DFT results

gaseous (SiH3)2O, name: disiloxane by ωB97X-D3(BJ) → Hirshfeld charge of the central Si atom 0.40 e, Hirshfeld charge on each terminal H atom bonded to the central Si -0.08 e, Hirshfeld charge on the siloxo ligand -0.18 e
gaseous SiF(OSiH3), name: fluoro(siloxo)silicon by ωB97X-D3(BJ) → Hirshfeld charge of the central Si atom 0.38 e, Hirshfeld charge of the fluorine atom -0.21 e, Hirshfeld charge on the siloxo ligand -0.17 e